RPBE//r²SCAN+rVV10 predicts that the reaction MoO2Br* + H2 → MoHOBr(OH)* on TiN(111) with 1 ML of O in the next N positions and H on 1/3 of the O, holding the O-MoO$_2$Br* left by O-H* + MoO$_2$Br$_2$ → O-MoO$_2$Br* + HBr (in-plane cell area 0.93 nm²) (remark: not checked against measurements; a higher saddle may lie on the way; other bonds change too; the reference surface relaxed to a lower form) has an activation barrier from the adsorbed state of 1.29 eV and a transition-state level, with the zero of energy at the separated reactants of 1.32 eV.